compound, symmetry, case, lab value, theory, remark, result
IrAuO4, C2/c, -, -, DFT-r2SCAN, -, E_f -0.38 eV/atom
molybdenum triselenide (MoSe3), P212121, -, -, r2SCAN+rVV10, -, V/N 23.8 Å³ per atom
orthorhombic perovskite TcSrO3, Pnma, "double counting: following, bands: r2scan, kelvin: 600", -, "r2SCAN+DMFT at 600 K, paramagnetic", -, local magnetic moment at long times in dynamical mean-field theory 2.51 μ_B; DMFT local moment μ_loc (instantaneous) 2.76 μ_B
FeCoAu2, P4mm, -, -, DFT-r2SCAN, -, V/N 14.5 Å³ per atom
Mn2Mo3C, I4/mmm, -, -, DFT-r2SCAN, -, incompressibility 151 GPa
Sc3MgGeN5, P3m1, -, -, DFT-r2SCAN, -, V/N 11.7 Å³ per atom
tetrairon nitride (Fe4N), P312, -, "Fe4N (γ', Pm-3m): saturation moment per atom = 1.8 μB (0 K)", DFT-PBEsol, -, total magnetic moment per atom 1.52 μ_B/atom
zinc-blende vanadium mononitride, -, -, "VN (NaCl type, Fm-3m): shear modulus = 142 GPa; VN (cubic, Fm-3m): Young's modulus = 380 GPa (298 K)", DFT-r2SCAN, -, shear modulus μ 47 GPa; Young's modulus 131 GPa
MgCa4O5, Pmn21, spin-paired calculation, -, r2SCAN+U, -, V/N 13.1 Å³ per atom
(123)-oriented WMn2CuN4 surface, I-4, -, -, DFT-r2SCAN, -, γ_surf 1.44 J/m^2
VCu2S2, P2/m, -, -, r2SCAN+rVV10, -, total magnetic moment per atom 0.00 μ_B/atom
CNF5, P1, -, -, r2SCAN+D4, -, theoretical density 2.25 g/cm^3; signed distance to the hull of all other phases (positive above) 372 meV/atom
RuW2Si3, P1, -, -, DFT-r2SCAN, -, total magnetic moment per atom 0.00 μ_B/atom
SnCoBi2O6, R-3m, -, -, r2SCAN+U+rVV10, -, largest site-resolved magnetic moment 2.60 μ_B; magnetic polarization J 0.00 T; energy of the lowest non-ferromagnetic order relative to the ferromagnetic state -17 meV per magnetic atom
Ni7B, P4/mbm, -, -, DFT-r2SCAN, the magnetic order is undecided, largest site-resolved magnetic moment 0.82 μ_B; magnetic polarization J 0.53 T; absolute spin polarisation at the Fermi level 60 %; energy of the lowest non-ferromagnetic order relative to the ferromagnetic state 0.0 meV per magnetic atom
NbTi3P5, P3m1, -, -, r2SCAN+rVV10, -, V/N 15.8 Å³ per atom